Computed values

Compound	Symmetry	Case	Method	Remark	Result
VSn	R3̄m	-	PBEsol	-	formation enthalpy 0.27 eV/atom
IrRh2Pt	I-4m2	-	WC	doubtful: it includes the strain energy of another functional's geometry	formation enthalpy 0.00 eV/atom
Rb₂PbAs₂	Ibam	-	PET-OMat-S (machine-learned potential)	-	formation enthalpy -0.26 eV/atom
TiSn₃S₈	R3̄m	-	r2SCAN	doubtful	hole effective mass m_h* harmonically averaged over directions 0.993 m_e
LiSn2Cl5	P1	-	HSE06	-	effective mass of electrons 0.77 m_e
Pt₂Cu₃	R3̄m	-	LDA	-	calculated band gap 0.00 eV
Nb2OsNiSn2	I-42d	-	r2SCAN+rVV10	-	hole effective mass m_h* harmonically averaged over directions 0.390 m_e
K₂CdThTeS₃	Pm	-	HSE06	-	effective mass of electrons 0.59 m_e
GeSi₃	P6̄m2	biaxially strained by -3% in the (0001) plane, cell otherwise fixed	LDA	-	energy difference ΔE with respect to the unstrained lattice 28.59 meV per atom; ⟨σ_∥⟩ (tension positive) -7.979 GPa
stannite Cu₂ZnSiSe₄	-	-	PET-OMAD-S (machine-learned potential)	-	Voigt–Reuss–Hill shear modulus 28.95 GPa; E_Hill 76.46 GPa; C11 94.59 GPa; C12 59.20 GPa; C13 59.26 GPa; C33 94.98 GPa
In₅AlP₆	P3m1	-	HISS	-	cell volume per atom 24.3 Å³/atom
WHf₃O₈	P6̄m2	-	r2SCAN+rVV10	-	mass density 9.401 g/cm3; mean NN distance 2.099 Å; unit cell dimension a 3.025 Å; lattice parameter c 18.89 Å; average O-site bond length (3 nearest neighbors) 2.099 Å